alpha-TeO2 in P41212, vanadium (V, which isn't a vacancy) on Te's site by r²SCAN => Bader charge of the V atom in charge state +1 2.28 e, Bader charge of the V atom in charge state 0 2.12 e, Bader charge of the V atom in charge state -2 2.15 e, Bader charge of the V atom in charge state -3 1.95 e